Computed values

Calculations on CaCu2In (space group P4/mmm) with AM05 yield a N(E) within ~0.2 eV of E_F of 0.406 states/eV per atom and a mean Fermi velocity ⟨v_F⟩ of 7.423 10⁵ m/s.

Calculations on Hf2TaSe4Te2 (space group P3m1) (+0.5% [1-100] uniaxial strain) with rVV10 (remark: without LO-TO splitting) yield an ω_max(Γ) of 217 1/cm.

Calculations on Hf3ZrMo6Cr2 (space group R3m) with r²SCAN (remark: without LO-TO splitting) yield an ω_max(Γ) of 335 1/cm.

With PET-OMat-S (machine-learned potential), we obtain for TiMo5 (space group Cmmm) a lowest Γ-point phonon frequency excluding acoustic modes (imaginary reported as negative) of 179.8 1/cm.